Simulation summary

* orthorhombic ThMn2B6 (Immm, No. 71): r2SCAN modulus of rigidity 203 GPa, elastic modulus 464 GPa
* orthorhombic Cs3AgGe4 (Pmmn, No. 59): r2SCAN+rVV10 modulus of rigidity 9 GPa, elastic modulus 24 GPa
* cubic FeGa2O4 (Fd-3m, No. 227): r2SCAN+rVV10 modulus of rigidity 67.9 GPa, elastic modulus 183 GPa
* cubic ZrPtCuIn (F-43m, No. 216): r2SCAN modulus of rigidity 40 GPa, elastic modulus 111 GPa